amorphous SiO2 surface with 4.1 OH groups per nm², band of the Si-O stretch of OH bonded to Si (mixed with the motion of the slab's own bonds; the lower in wavenumber of 2 such; 3 modes per cell), 1.5 nm² supercell by HSE06-D3(BJ) (remark: not checked against measurements; one small patch, and a learned potential made the glass) -> infrared intensity (per cell, field normal to the surface) 63 km/mol
missing oxygen atom in amorphous In-Si oxide with an In-to-Si atomic ratio of 14:1, site mean by DD-PBE0 (remark: a learned potential made the glass; not checked against measurements; leaves out sites that trap nothing, so probably too deep for the whole film; some of its traps are shallow in r2SCAN, and may ionise in a larger cell) -> transition level below conduction band (+2/0) -0.41 eV, transition level below conduction band (+2/0, after any downhill hop at each charge) -0.44 eV, transition level below conduction band (+2/0, with both charges kept at one site) -0.10 eV
rock-salt MgO with 1 Nb for Mg and 3 Li for Mg in 16 formula units, lowest arrangement found, stress-free, space group Fmm2 by r2SCAN+rVV10 (remark: not checked against measurements) -> share of O in the valence band edge 0.98, share of Nb in the conduction band edge 0.76, share of O in the conduction band edge 0.22
Mn monomer on Pd(111) by transition-state theory on RPBE with PBEsol's prefactor (remark: the same calculation in r2SCAN+rVV10 missed its lab check on barriers; the slab's magnetism may be an artefact) -> rate per path of hopping in the easiest direction (25 °C) 3.8e+10 s⁻¹, rate per path of hopping in the easiest direction (100 °C) 8.7e+10 s⁻¹
one NO molecule on free-standing graphene with a six-atom hole (one ring) whose 6 rim atoms each carry one H, at the transition state for passing through by HSE06-D3(BJ) on r2SCAN+rVV10 geometries -> net spin moment 1 μB
NH3-assisted hydrolysis of the Si–N bond in the silicon oxynitride cluster model Si(OSiH3)2(NH2)-NHSiH3 in aqueous solution, 1 M etchant, 3 more waters treated explicitly, associative channel by PBE0-D3(BJ)/SMD//B3LYP-D4 (remark: this method missed its lab check; the change with temperature is unreliable; probably overstates the barrier, as another protonated group would leave first; ωB97M-V's Si-N barriers are far below those from measured etch rates) -> log10 of the Eyring rate per bond in s⁻¹ (80 °C, 1 mol/L of etchant) 4.5
clean Co(0001) surface, surface Co atom (bonded to 9 Co, and to Co of the adsorbate; 0.1 Å below the adsorbate-free surface's top heavy atom; one of 2 alike) beside intact adsorbed CoCp2, surface concentration Γ = 1.19 nm⁻² by r2SCAN+rVV10 (remark: partly dissociated, with a bond stretched by over 18%; at best metastable, as a reacted form is lower) -> shortest bond length Co-Co 2.35 Å, longest bond length Co-Co 2.58 Å, bond length Co-Co (to the adsorbate) 2.30 Å
ligand substitution [TiO(H2O)5]²⁺ + C2H8O7P2 ⇄ [Ti(C2H8O7P2)(OH)2(H2O)2]²⁺ + 2 H2O in aqueous medium, ligand, in any protonation state: 1-hydroxyethane-1,1-diphosphonate by ωB97M-V/SMD//B3LYP-D4 with 12 explicit outer waters (remark: not checked against measurements, and ωB97M-V/SMD's mean absolute error on binding constants is 2.5 log units; a species often fell apart among outer waters) -> log10 of the equilibrium constant at 25 °C 5.6, standard Gibbs energy of reaction at 25 °C -31.8 kJ/mol
aqueous W-O scission with F⁻ as the etching species (WO2(OH)-OWO2OH cluster for WO3), no additional explicit H2O molecules, 1 mol/L etchant, path in which the incoming group first binds to the metal by ωB97M-V/SMD//B3LYP-D4 (remark: this method missed its lab check; includes the metal's uptake of water; the metal may hold too few waters; with so few waters the separated reactants lie too high, so the etchant seems too reactive; forms with a further bridge, which can be much lower, were left out) -> Gibbs energy of the reactant complex relative to the separated reactants (25 °C) -85.8 kJ/mol, Gibbs energy of the first transition state relative to the separated reactants (W-F forms and H transfer, 25 °C) -79.4 kJ/mol, Gibbs energy of the intermediate relative to the separated reactants (with the bond whole and a new group other than water on the metal, 25 °C) -113.9 kJ/mol, Gibbs energy of the second transition state relative to the separated reactants (W-O breaks and H transfer, 25 °C) -83.0 kJ/mol, Gibbs energy of the product complex relative to the separated reactants (25 °C) -88.6 kJ/mol
clean Ta(110) surface, surface Ta atom (bonded to H and 10 Ta, and to Si of the adsorbate; level with the adsorbate-free surface's top heavy atom) beside reacted SiH2Cl2 (split into SiH (on Ta), H (on Ta) and 2 × Cl (on Ta)), surface concentration Γ = 0.81 nm⁻² by r2SCAN+rVV10 (remark: other products may be lower) -> bond length Ta-H 2.02 Å, shortest bond length Ta-Ta 2.76 Å, longest bond length Ta-Ta 3.58 Å, bond length Ta-Si (to the adsorbate) 2.51 Å
bare Al(111), ordered monolayer of the carboxylic acid C12H24O2 (R-COOH → RCOO* + ½ H2, R = undecyl), 4.15 molecules per nm², 2 per cell by rev-vdW-DF2 (remark: not checked against measurements; a thicker slab binds a little more weakly) -> reaction energy per molecule (from the uncoated surface and the gas, negative if favourable) -2.62 eV, reaction energy per area (from the uncoated surface and the gas, negative if favourable) -10.9 eV/nm²
4H-silicon carbide, complex formed by a C vacancy and Ge substituting for Si, hexagonal Si site plus cubic (k) C site, M(q = -1) = 1 μ_B, M(q = -2) = 0 μ_B by HISS (remark: such values missed their lab check) -> emission width at 0 K (hole capture at charge -2) 0.36 eV
amorphous Ga-Zn-O with Ga:Zn = 2:1, O atom (bonded to 3 Ga; 2.15 Å from the defect) at interstitial H (charge +1; as a hydroxyl; nearest metals Ga at 2.4 Å, Zn at 2.5 Å, Zn at 2.6 Å, Ga at 2.8 Å and Ga at 3.1 Å) by HSE06 on r2SCAN geometries (remark: such values missed their lab check; a learned potential made the glass) -> quadrupole coupling C_Q of ¹⁷O 5.25 MHz
amorphous In-Ga-Zn oxide (In:Ga:Zn = 1:4:1), O atom (bonded to 3 Ga; 3.39 Å from the defect) at interstitial H (charge -1; as a hydroxyl; nearest metals Ga at 2.4 Å, Zn at 2.4 Å, Ga at 2.5 Å, Ga at 2.5 Å and In at 2.8 Å) by r²SCAN (remark: such values missed their lab check; a learned potential made the glass; metals trap two of the electrons, and in HSE06 such forms are almost never as stable as charge +1) -> quadrupole coupling C_Q of ¹⁷O 5.05 MHz, field-gradient asymmetry η 0.25
reaction SiCl4* → SiCl3* + Cl* on Ru/Si-terminated CsCl-type RuSi(110) precovered with 12.3 F per nm², 0.97 nm² surface supercell by r2SCAN+rVV10//rev-vdW-DF2 (remark: the same calculation in rev-vdW-DF2 missed its lab check on clean surfaces' barriers; the layer has a lower arrangement that the search missed; the surface itself rearranges; counts from the reactant's rearranged layer; the top may be too high, as its layer is in a higher form than the reactant's; may include a further rebuilding of the surface; only an estimate, as no saddle converged; DFT didn't follow the whole path) -> energy of the transition state relative to the gas-phase reactant 2.60 eV
reaction IrCp(CO)2* → Ir(CO)2* + (Cp)* on Ir(111) precovered with 1.2 (Cp) per nm², 1.61 nm² surface supercell by RPBE//rev-vdW-DF2 -> energy of the transition state relative to the gas-phase reactant -0.54 eV, energy of the transition state less that on the clean surface, both relative to the gas 0.39 eV